Simulation summary

r2SCAN+rVV10 gives HfCl4 adsorbed on a full inhibitor layer of dichlorodimethylsilane (bound by SiMe2Cl2 + H* → SiC2H6Cl* + HCl; 3.3 per nm²) on a-HfO2 (6.7 OH/nm²) (1.19 nm² cell) (remark: not checked against measurements; one patch of a glass that a learned potential made) a ΔE_ads for the molecularly adsorbed state (negative = stable) of -0.69 eV.
transition-state theory on rev-vdW-DF2//r2SCAN+rVV10 predicts that the reaction [C2H3O2]* + CoCp(CO)2 → [C2H3O2]Co(C5H5)(CO)* + CO (CoCp(CO)2 = dicarbonyl(cyclopentadienyl)cobalt) at a full inhibitor layer of acetic acid (bound by AcOH + OH* → C2H3O2* + H2O; 3.4 per nm²) on a-SiO2 (4.1 OH/nm²) (1.45 nm² cell, gas at 10 Pa) (remark: not checked against measurements; one patch of a glass that a learned potential made; the slab has a lower form; with estimated vibrations) has an E_a for desorption of the gaseous product (Arrhenius, 250 °C) of 0.36 eV and a lg(k_des/s⁻¹) for gaseous product desorption, T = 250 °C of 11.4.
transition-state theory on optB88-vdW//r2SCAN+rVV10 gives the reaction C7H5O2* → C7H5O* + O* at a full inhibitor layer of benzoic acid (bound by PhCOOH → C7H5O2* + ½ H2; 5.6 per nm²) on clean (100) surface of TiN (1.78 nm² cell) (remark: r2SCAN+rVV10 missed its lab check on layers' densities and losses; the products may lie far above their lowest places; with estimated vibrations) a base-10 logarithm of the reverse rate coefficient in s⁻¹ at 250 °C of 9.6.
transition-state theory on optB88-vdW//r2SCAN+rVV10 predicts that the reaction Hf(NMe2)4 → C8H23HfN4* + H* (by C-H scission; Hf(NMe2)4 = tetrakis(dimethylamido)hafnium) at a full inhibitor layer of butyltrihydroxysilane (bound by Si(nBu)(OH)3 → SiC4H11O3* + ½ H2; 5.4 per nm²) on clean (110) surface of tungsten (1.48 nm² cell, gas at 10 Pa) (remark: not checked against measurements; from a constrained structure, not a true saddle; includes a rearrangement of the surface; other bonds change too; the inhibitors move aside, over an unknown barrier; with estimated vibrations) has a base-10 logarithm of the unimolecular rate constant from the adsorbed state in s⁻¹ at 250 °C of -72.9.
r2SCAN+rVV10 predicts that tetrakis(dimethylamido)hafnium adsorbed on a full inhibitor layer of butylsilane (bound by SiH3(nBu) → SiC4H10* + H2; 6.3 per nm²), less one molecule per cell, on clean (0001) surface of ruthenium (1.57 nm² cell) (remark: the reference layer relaxed to a lower form) has a d_min(Hf_molecule–H_inhibitor) of 2.98 Å, a precursor Hf height above the top non-hydrogen atom of the undisturbed layer of 3.5 Å and a net Bader charge of the adsorbed molecule of 0.02 e.